DFT (r2SCAN) run on FeMnCu3S4 in I-42m, #121 finished: formation energy = -0.52 eV/atom
DFT (r2SCAN) run on palladium(II) fluoride in P2_1/c, #14 finished: formation energy = -1.40 eV/atom; vs measured: PdF2 (phase not stated): formation enthalpy = -112 kcal/mol (298 K)
PBE0 run on LuSbF6 in Cm, #8 finished: formation energy = -3.18 eV/atom
DFT (LDA) run on Cr3Co2AsN in Fd-3m finished: formation energy = -0.39 eV/atom